At the optPBE-vdW level, a neutral C(S) center in Hf4C3S in #166 (pure-element reservoirs, 32-atom supercell) (remark: doubtful: it includes the strain energy of another functional's geometry) shows an E_form of 1.98 eV.

At the LDA level, a neutral W(Ti) center in W2TiMoS8 in #156 (pure-element reservoirs, 48-atom supercell) (remark: doubtful: it includes the strain energy of another functional's geometry) shows an E_form of 1.50 eV.

According to r2SCAN, a neutral Vac(Hg) center in Cs2K2HgAs2 in #166 (pure-element reservoirs, 28-atom supercell) has an E_form of 1.75 eV.

According to r2SCAN, a neutral Sn(Se) center in K2SnSeTe in #2 (pure-element reservoirs, 30-atom supercell) has an E_form of 3.62 eV.

According to r2SCAN, a neutral Ru vacancy (14-fold site) in Ru2RhNi2Al5 in P4mm (40-atom cell, from the pure elements) has an E_form of 1.57 eV.

At the PBEsol level, a neutral Te vacancy (site 9 of 10) in MgCdZn8Te10 in P1 (40-atom cell, from the pure elements) shows an E_form of 2.97 eV.

According to PBEsol, a neutral Ni vacancy (site 1 of 3) in La2Ni4AuSb3 in P-4m2 (30-atom cell, from the pure elements) has an E_form of 0.41 eV.

According to PBEsol, a neutral Vac(Zn) center (site 3 of 7) in Zn7S6Se in #8 (pure-element reservoirs, 28-atom supercell) has an E_form of 3.95 eV.

At the PBEsol level, a neutral Vac(O) center (site 1 of 2) in Ba5LaO6 in #12 (pure-element reservoirs, 36-atom supercell) shows an E_form of 6.28 eV.

At the r²SCAN+rVV10 level, a neutral Vac(Al) center (site 2 of 5) in ordered In0.125Al0.875N in #8 (pure-element reservoirs, 32-atom supercell) (remark: doubtful: it includes the strain energy of another functional's geometry) shows an E_form of 9.13 eV.

At the PBEsol level, a neutral Vac(Ba) center (site 2 of 2) in Ba3ZrTi2O9 in #38 (pure-element reservoirs, 30-atom supercell) (remark: doubtful) shows an E_form of 9.38 eV.

At the PET-OMat-S (machine-learned potential) level, a neutral Ge(Mo) center (site 2 of 3) in Nb6Mo5Ge in #12 (pure-element reservoirs, 24-atom supercell) shows an E_form of 0.20 eV.